Simulation summary

Crystal & Symmetry & System & Functional & Remark & Result \\
\hline
Ba(ClO$_4$)$_2$·3H$_2$O & P6$_3$/m & holes & HSE06+SOC & The holes are so heavy that they may hop rather than move in bands, which the calculation assumes & thermopower at 300 K for a doping level of 1e+18 cm⁻³ 780 μV K⁻¹; thermopower at 300 K for a doping level of 1e+19 cm⁻³ 581 μV K⁻¹; thermopower at 300 K for a doping level of 1e+20 cm⁻³ 383 μV K⁻¹; thermopower at 300 K for a doping level of 1e+21 cm⁻³ 186 μV K⁻¹ \\
CuSrSbOSe$_2$ & P2$_1$/m & at 300 K & r2SCAN & - & lattice thermal conductivity 1.0 W m-1 K-1; κ$_L$ (isotopically pure) 1.0 W m-1 K-1; κ$_L$ at 100 nm grain size 0.85 W m-1 K-1; thermal diffusivity α (lattice only) 0.56 mm²/s; isochoric heat capacity per unit volume 1.82 MJ/(m³ K); anharmonic phonon line width in % of frequency (heat-capacity-weighted average) 7.1 \\
VF$_5$ & Pnma & - & r2SCAN+rVV10 and r2SCAN & - & dimensionless Fröhlich coupling strength for electrons 11.6; averaged LO-phonon energy E$_{LO}$ 48 meV \\
C7H7MgNO6 & C2/c & electrons & HSE06+SOC & - & thermopower at 300 K for a doping level of 1e+18 cm⁻³ -672 μV K⁻¹; thermopower at 300 K for a doping level of 1e+19 cm⁻³ -474 μV K⁻¹; thermopower at 300 K for a doping level of 1e+20 cm⁻³ -280 μV K⁻¹; thermopower at 300 K for a doping level of 1e+21 cm⁻³ -113 μV K⁻¹ \\
Ca$_2$CrO$_7$P & Cm & - & r2SCAN+U and HSE06 & - & elastic modulus c$_{11}$ 161 GPa; elastic modulus c$_{12}$ 54.0 GPa; elastic modulus c$_{13}$ 70.5 GPa; elastic modulus c$_{22}$ 116 GPa; elastic modulus c$_{23}$ 72.9 GPa; elastic modulus c$_{33}$ 122 GPa \\
In$_2$AuPd$_3$Ca$_2$ & P3m1 & inner-shell 3d electrons of In atoms, reference: indium, in space group 139 & r2SCAN & - & XPS binding energy referenced to E$_F$ 443.67 eV; core-level shift -0.23 eV; initial-state contribution to the core-level shift -0.24 eV; final-state contribution to the core-level shift 0.01 eV \\
Sc$_4$SeS$_5$ & C2/m & holes & HSE06+SOC & - & maximum power factor divided by relaxation time at 300 K 8.9 ×10¹⁰ W/(m K² s); maximum power factor divided by relaxation time at 600 K 22 ×10¹⁰ W/(m K² s); maximum power factor divided by relaxation time at 900 K 35 ×10¹⁰ W/(m K² s) \\
Al$_2$MnSeS$_3$ & P1 & at 600 K & r2SCAN & - & phonon frequency below which 50% of the heat is carried 45 cm^-1; phonon frequency below which 90% of the heat is carried 92 cm^-1 \\